{"compound": "Cu₃PS₂Se₂", "space_group": "Fmm2, orthorhombic", "method": "HSE", "computed bandgap energy [eV]": 1.44}
{"compound": "CoSI", "space_group": "C2/m, monoclinic", "system": "freestanding sheet, 2 monolayers", "method": "GW (G0W0 from PBEsol)", "computed bandgap energy [eV]": 0.94}
{"compound": "Na₂H₂Cl₃F", "space_group": "Pm, monoclinic", "method": "HSE", "computed bandgap energy [eV]": 6.39}
{"compound": "Ta₁₂SnAu₃", "space_group": "Fm3̄, cubic", "method": "HSE", "computed bandgap energy [eV]": 0.00}
{"compound": "ordered CaAgTeI₀.₂₅Cl₀.₇₅", "space_group": "Cm, monoclinic", "method": "HSE06+D3(BJ)", "computed bandgap energy [eV]": 2.55}
{"compound": "MnFe₆Ga", "space_group": "P6̄m2, hexagonal", "method": "PBEsol+DMFT", "computed bandgap energy [eV]": 0.00}
{"compound": "Al₂BAs₃(100) surface", "space_group": "I4̄m2, tetragonal", "system": "3.8-Å-thick slab", "method": "GGA-PBEsol", "computed bandgap energy [eV]": 1.10}
{"compound": "Mn5Fe", "space_group": "P-6m2", "method": "r²SCAN", "computed bandgap energy [eV]": 0.00}